Computed values

PBE0-D3(BJ)/SMD//B3LYP-D4 with no outer waters predicts that the aqueous conversion of [CoF3(H2O)2]⁻ (trigonal bipyramidal, quartet) to [CoF3(H2O)3]⁻ (octahedral, quartet) (balanced by liquid water) (remark: not checked against measurements) has a standard free energy change ΔG° at 25 °C of 21.0 kJ mol⁻¹.

LC-ωPBE-D3(BJ)/SMD//B3LYP-D4 with no outer waters predicts that the aqueous conversion of [Ti(C4H5NO4)(OH)2(H2O)] (distorted octahedral, singlet, ligand bound by 1 amine N and 2 carboxyl O) to [Ti(C4H5NO4)(OH)2] (square pyramidal, singlet, ligand bound by 1 amine N and 2 carboxyl O) (balanced by liquid water; ligand, in any protonation state: iminodiacetate) (remark: not checked against measurements) has a standard free energy change ΔG° at 25 °C of 7.2 kJ mol⁻¹.

LC-ωPBE-D3(BJ)/SMD//B3LYP-D4 with no outer waters gives the aqueous conversion of [Zn(C2H3O2)(OH)(H2O)3] (trigonal bipyramidal, singlet, ligand bound by 1 carboxyl O) to [Zn(C2H3O2)(OH)(H2O)] (tetrahedral, singlet, ligand bound by 2 carboxyl O) (balanced by liquid water; ligand, in any protonation state: acetate) (remark: not checked against measurements) a standard free energy change ΔG° at 25 °C of -1.3 kJ mol⁻¹.

r2SCAN-D4/SMD//B3LYP-D4 with no outer waters gives the aqueous conversion of [ZrCl3(H2O)4]⁺ (pentagonal bipyramidal, singlet) to [ZrCl3(H2O)5]⁺ (dodecahedral, singlet) (any H2O consumed or released counted as liquid water) (remark: not checked against measurements) a standard free energy change ΔG° at 25 °C of 10.0 kJ mol⁻¹.

ωB97M-V/SMD//B3LYP-D4 with no outer waters gives the aqueous conversion of [ZrF3(OH)2(H2O)]⁻ (octahedral, singlet) to [ZrF3(OH)2]⁻ (trigonal bipyramidal, singlet) (balanced by liquid water) (remark: not checked against measurements) a standard free energy change ΔG° at 25 °C of 12.5 kJ mol⁻¹.

ωB97M-V/SMD//B3LYP-D4 with no outer waters predicts that the aqueous conversion of [Mn(HO2)2(H2O)4]⁺ (octahedral, quintet, ligand bound by 2 O, protonated at O ×2) to [Mn(HO2)(H2O2)(OH)(H2O)3]⁺ (octahedral, quintet, ligand bound by 1 O and 1 OH, protonated at O ×2 and coordinated O) (balanced by liquid water; ligand, in any protonation state: peroxide) (remark: not checked against measurements) has a standard free energy change ΔG° at 25 °C of 15.2 kJ mol⁻¹.

LC-ωPBE-D3(BJ)/SMD//B3LYP-D4 with no outer waters gives the aqueous conversion of [Fe(C3H2O4)(H2O)4]⁺ (octahedral, sextet, ligand bound by 2 carboxyl O) to [Fe(C3H3O4)(OH)(H2O)4]⁺ (octahedral, sextet, ligand bound by 1 carboxyl O, protonated at carboxyl O) (balanced by liquid water; ligand, in any protonation state: malonate) (remark: not checked against measurements) a standard free energy change ΔG° at 25 °C of 21.3 kJ mol⁻¹.

r2SCAN-D4/SMD//B3LYP-D4 with no outer waters predicts that the aqueous conversion of [Hf(C6H5O2)(OH)(H2O)5]²⁺ (dodecahedral, singlet, ligand bound by 1 phenolic O and 1 phenolic OH, protonated at coordinated phenolic O) to [Hf(C6H4O2)(H2O)6]²⁺ (dodecahedral, singlet, ligand bound by 2 phenolic O) (balanced by liquid water; ligand, in any protonation state: catecholate) (remark: not checked against measurements) has a standard free energy change ΔG° at 25 °C of -13.7 kJ mol⁻¹.

r2SCAN-D4/SMD//B3LYP-D4 with no outer waters gives the aqueous conversion of [VCl(H2O)5]²⁺ (octahedral, triplet) to [VCl(H2O)6]²⁺ (capped trigonal prismatic, triplet) (balanced by liquid water) (remark: not checked against measurements) a standard free energy change ΔG° at 25 °C of 34.7 kJ mol⁻¹.

LC-ωPBE-D3(BJ)/SMD//B3LYP-D4 with no outer waters gives the aqueous conversion of [Hf(C2O4)(OH)3(H2O)]⁻ (distorted octahedral, singlet, ligand bound by 2 carboxyl O) to [Hf(C2O4)(OH)3]⁻ (trigonal bipyramidal, singlet, ligand bound by 2 carboxyl O) (balanced by liquid water; ligand, in any protonation state: oxalate) (remark: not checked against measurements) a standard free energy change ΔG° at 25 °C of 17.5 kJ mol⁻¹.

r2SCAN-D4/SMD//B3LYP-D4 with no outer waters gives the aqueous conversion of [Ge(C4H4O6)(OH)3(H2O)]⁻ (distorted octahedral, singlet, ligand bound by 1 alcohol O and 1 carboxyl O, protonated at alcohol O and carboxyl O) to [Ge(C4H4O6)(OH)3]⁻ (trigonal bipyramidal, singlet, ligand bound by 1 alcohol O and 1 carboxyl O, protonated at alcohol O and carboxyl O) (balanced by liquid water; ligand, in any protonation state: L-tartrate) (remark: not checked against measurements) a standard free energy change ΔG° at 25 °C of -15.6 kJ mol⁻¹.

PBE0-D3(BJ)/SMD//B3LYP-D4 with no outer waters gives the aqueous conversion of [In(S2O3)(H2O)5]⁺ (octahedral, singlet, ligand bound by 1 S) to [In(S2O3)(H2O)6]⁺ (pentagonal bipyramidal, singlet, ligand bound by 1 S) (balanced by liquid water; ligand, in any protonation state: thiosulfate) (remark: not checked against measurements) a standard free energy change ΔG° at 25 °C of 26.7 kJ mol⁻¹.

LC-ωPBE-D3(BJ)/SMD//B3LYP-D4 with no outer waters gives the aqueous conversion of [In(C9H6NO)(H2O)4]²⁺ (octahedral, singlet, ligand bound by 1 phenolic O and 1 ring N) to [In(C9H6NO)(H2O)5]²⁺ (pentagonal bipyramidal, singlet, ligand bound by 1 phenolic O and 1 ring N) (balanced by liquid water; ligand, in any protonation state: 8-hydroxyquinolinate) (remark: not checked against measurements; a structure keeps a stray imaginary mode) a standard free energy change ΔG° at 25 °C of 23.9 kJ mol⁻¹.

r2SCAN-D4/SMD//B3LYP-D4 with no outer waters predicts that the aqueous conversion of [Ce(H2O)8]³⁺ (square antiprismatic, doublet) to [Ce(H2O)7]³⁺ (capped octahedral, doublet) (balanced by liquid water) (remark: not checked against measurements; Ce's f orbital was held fixed, which can move it by several kJ/mol) has a standard free energy change ΔG° at 25 °C of 14.4 kJ mol⁻¹.

ωB97M-V/SMD//B3LYP-D4 with 12 explicit outer waters and a learned potential's vibrations gives the aqueous conversion of [Fe(C2H7NO)(H2O)5]³⁺ (octahedral, sextet, ligand bound by 1 alcohol O, protonated at amine N) to [Fe(C2H8NO)(OH)(H2O)4]³⁺ (octahedral, sextet, ligand bound by 1 alcohol OH, protonated at amine N and coordinated alcohol O) (balanced by liquid water; ligand, in any protonation state: ethanolamine) (remark: not checked against measurements; unsure by about 10 kJ/mol) a standard free energy change ΔG° at 25 °C of 6.0 kJ mol⁻¹.

r2SCAN-D4/SMD//B3LYP-D4 with no outer waters gives the aqueous conversion of [Si(C3H2O4)(OH)4]²⁻ (trigonal bipyramidal, singlet, ligand bound by 1 carboxyl O) to [SiO(C3H2O4)(OH)2]²⁻ (tetrahedral, singlet, ligand bound by 1 carboxyl O) (balanced by liquid water; ligand, in any protonation state: malonate) (remark: not checked against measurements) a standard free energy change ΔG° at 25 °C of 28.0 kJ mol⁻¹.

ωB97M-V/SMD//B3LYP-D4 with no outer waters predicts that the aqueous conversion of [LaF4(H2O)3]⁻ (distorted pentagonal bipyramidal, singlet) to [LaF4(H2O)2]⁻ (octahedral, singlet) (any H2O consumed or released counted as liquid water) (remark: not checked against measurements) has a standard free energy change ΔG° at 25 °C of -5.4 kJ mol⁻¹.

ωB97M-V/SMD//B3LYP-D4 with no outer waters gives the aqueous conversion of [Cd(C6H5N3)(H2O)5]²⁺ (octahedral, singlet, ligand bound by 1 ring N, protonated at ring N) to [Cd(C6H5N3)(H2O)4]²⁺ (trigonal bipyramidal, singlet, ligand bound by 1 ring N, protonated at ring N) (balanced by liquid water; ligand, in any protonation state: benzotriazole) (remark: not checked against measurements) a standard free energy change ΔG° at 25 °C of 11.1 kJ mol⁻¹.

ωB97M-V/SMD//B3LYP-D4 with no outer waters predicts that the aqueous conversion of [Zn(C3H2O4)(H2O)4] (octahedral, singlet, ligand bound by 2 carboxyl O) to [Zn(C3H2O4)(H2O)5] (octahedral, singlet, ligand bound by 1 carboxyl O) (balanced by liquid water; ligand, in any protonation state: malonate) (remark: not checked against measurements) has a standard free energy change ΔG° at 25 °C of 27.1 kJ mol⁻¹.

ωB97M-V/SMD//B3LYP-D4 with no outer waters predicts that the aqueous conversion of C4H3O4⁻ (singlet, protonated at carboxyl O) to C4H3O4⁻ (singlet, closed by a hydrogen bond from an acidic OH to another of its oxygens, protonated at carboxyl O) (ligand, in any protonation state: maleate) (remark: not checked against measurements) has a standard free energy change ΔG° at 25 °C of -21.6 kJ mol⁻¹.

ωB97M-V/SMD//B3LYP-D4 with 12 explicit outer waters and a learned potential's vibrations gives the aqueous conversion of [WO2(C2HO4)(C2H2O4)(OH)(H2O)] (octahedral, singlet, ligand bound by 2 carboxyl O, protonated at carboxyl O ×3) to [WO2(C2HO4)2(H2O)] (octahedral, singlet, ligand bound by 3 carboxyl O, protonated at carboxyl O ×2) (balanced by liquid water; ligand, in any protonation state: oxalate) (remark: not checked against measurements; unsure by about 10 kJ/mol; a species may have a lower form) a standard free energy change ΔG° at 25 °C of 12.0 kJ mol⁻¹.

LC-ωPBE-D3(BJ)/SMD//B3LYP-D4 with no outer waters predicts that the aqueous conversion of [Co(SO3)(H2O)5] (octahedral, quartet, ligand bound by 1 O) to [Co(SO3)(H2O)4] (octahedral, quartet, ligand bound by 2 O) (balanced by liquid water; ligand, in any protonation state: sulfite) (remark: not checked against measurements) has a standard free energy change ΔG° at 25 °C of -1.0 kJ mol⁻¹.

LC-ωPBE-D3(BJ)/SMD//B3LYP-D4 with no outer waters gives the aqueous conversion of [Ga(C4H5O6)(H2O)5]²⁺ (octahedral, singlet, ligand bound by 1 carboxyl O, protonated at alcohol O ×2 and carboxyl O) to [Ga(C4H5O6)(H2O)4]²⁺ (octahedral, singlet, ligand bound by 1 alcohol OH and 1 carboxyl O, protonated at alcohol O, carboxyl O and coordinated alcohol O) (balanced by liquid water; ligand, in any protonation state: L-tartrate) (remark: not checked against measurements) a standard free energy change ΔG° at 25 °C of 1.6 kJ mol⁻¹.

ωB97M-V/SMD//B3LYP-D4 with no outer waters gives the aqueous conversion of [Sn(HO2)(OH)3(H2O)2] (octahedral, singlet, ligand bound by 1 O, protonated at O) to [Sn(HO2)(OH)3(H2O)] (trigonal bipyramidal, singlet, ligand bound by 1 O, protonated at O) (balanced by liquid water; ligand, in any protonation state: peroxide) (remark: not checked against measurements) a standard free energy change ΔG° at 25 °C of 9.4 kJ mol⁻¹.

ωB97M-V/SMD//B3LYP-D4 with no outer waters predicts that the aqueous conversion of [Sn(C2H6O7P2)(H2O)3] (roughly square pyramidal, singlet, ligand bound by 2 phosphoryl O, protonated at alcohol O and phosphoryl O ×2) to [Sn(C2H6O7P2)(H2O)2] (seesaw, singlet, ligand bound by 2 phosphoryl O, protonated at alcohol O and phosphoryl O ×2) (balanced by liquid water; ligand, in any protonation state: 1-hydroxyethane-1,1-diphosphonate) (remark: not checked against measurements) has a standard free energy change ΔG° at 25 °C of -7.2 kJ mol⁻¹.

LC-ωPBE-D3(BJ)/SMD//B3LYP-D4 with no outer waters gives the aqueous conversion of [MoO(NH3)(OH)3(H2O)] (distorted octahedral, doublet) to [MoO(NH3)(OH)3] (trigonal bipyramidal, doublet) (any H2O consumed or released counted as liquid water) (remark: not checked against measurements) a standard free energy change ΔG° at 25 °C of -7.7 kJ mol⁻¹.

LC-ωPBE-D3(BJ)/SMD//B3LYP-D4 with no outer waters predicts that the aqueous conversion of [Co(C4H13N3)(H2O)3]²⁺ (octahedral, quartet, ligand bound by 3 amine N) to [Co(C4H13N3)(H2O)2]²⁺ (trigonal bipyramidal, quartet, ligand bound by 3 amine N) (balanced by liquid water; ligand, in any protonation state: diethylenetriamine) (remark: not checked against measurements) has a standard free energy change ΔG° at 25 °C of -1.8 kJ mol⁻¹.

ωB97M-V/SMD//B3LYP-D4 with no outer waters predicts that the aqueous conversion of [YF2(H2O)6]⁺ (dodecahedral, singlet) to [YF2(H2O)7]⁺ (capped square antiprismatic, singlet) (any H2O consumed or released counted as liquid water) (remark: not checked against measurements) has a standard free energy change ΔG° at 25 °C of 19.4 kJ mol⁻¹.

r2SCAN-D4/SMD//B3LYP-D4 with no outer waters predicts that the aqueous conversion of [SrF(H2O)7]⁺ (distorted square antiprismatic, singlet) to [SrF(H2O)5]⁺ (octahedral, singlet) (any H2O consumed or released counted as liquid water) (remark: not checked against measurements) has a standard free energy change ΔG° at 25 °C of 19.0 kJ mol⁻¹.

ωB97M-V/SMD//B3LYP-D4 with no outer waters gives the aqueous conversion of [In(NO3)2(H2O)4]⁺ (octahedral, singlet, ligand bound by 2 O) to [In(NO3)2(H2O)3]⁺ (pentagonal bipyramidal, singlet, ligand bound by 4 O) (balanced by liquid water; ligand, in any protonation state: nitrate) (remark: not checked against measurements) a standard free energy change ΔG° at 25 °C of -7.1 kJ mol⁻¹.

ωB97M-V/SMD//B3LYP-D4 with no outer waters gives the aqueous conversion of [MoO3F2(H2O)]²⁻ (distorted octahedral, singlet) to [MoO3F2]²⁻ (trigonal bipyramidal, singlet) (any H2O consumed or released counted as liquid water) (remark: not checked against measurements) a standard free energy change ΔG° at 25 °C of -13.1 kJ mol⁻¹.

LC-ωPBE-D3(BJ)/SMD//B3LYP-D4 with no outer waters gives the aqueous conversion of [Ga(OH)2(H2O)4]⁺ (octahedral, singlet) to [Ga(OH)2(H2O)3]⁺ (trigonal bipyramidal, singlet) (balanced by liquid water) (remark: not checked against measurements) a standard free energy change ΔG° at 25 °C of -6.3 kJ mol⁻¹.